First-principles data

GGA-PBEsol predicts that ordered Mg0.5Hg0.5Te (space group Pmn2_1) has a polycrystalline transverse sound velocity of 1.468 km/s and a Debye temperature derived from elastic moduli of 151.8 K.